Computed values

Compound  System  Method  Remark  Result
the reaction hfac* + H2O* → Hhfac* + OH* on Rh(100)  Hhfac: hexafluoroacetylacetone (enol), hfac: hexafluoroacetylacetonate  rev-vdW-DF2  -  transition-state O–H bond length for the bond being broken 1.51 Å; TS O···H distance (bond formation) 1.06 Å; modulus of the imaginary harmonic frequency of the transition structure on a rigid slab 122 cm-1; Bader charge on the adsorbate in the transition state (net) -1.13 e; ZPE difference between transition state and initial state -0.01 eV
3C-SiC crystal (F-43m) with 3.0×10²¹ cadmium atoms per cubic centimeter incorporated on 6.25% of its silicon sites  periodically repeated neutral dopants, lattice constants fixed at the undoped r2SCAN values, no SOC  HSE06 on r2SCAN geometries  not checked against measurements; its carriers are neither clearly free nor bound; the valence band edge is ill-defined  ΔE_VBM (doped − undoped, lowest sublevel, maj. spin) -0.645 eV; spectral weight of the lowest component of the split valence band maximum in the majority-spin channel 33 %; doping-induced shift of the second-lowest level of the split valence band edge (majority spin) 0.250 eV; spectral weight of the second-lowest majority-spin level derived from the valence-band edge 57 %